First-principles data

orthorhombic Ga2Al4O8(O2) [Pnnm]
functional: DFT (r2SCAN)
mean Bader atomic volume of gallium: 8.8 Å3
mean Bader atomic volume of aluminum: 3.4 Å3
mean Bader atomic volume of oxygen: 15.0 Å3

tetragonal ZnIn2Ga [P4/mmm]
functional: DFT (r2SCAN)
4s-projected electron count per Ga site in the occupied bands: 1.4
band center ε_4s − E_F of occupied Ga states: -4.92 eV
4p-projected electron count per Ga site in the occupied bands: 1.7
band center ε_4p − E_F of occupied Ga states: -3.95 eV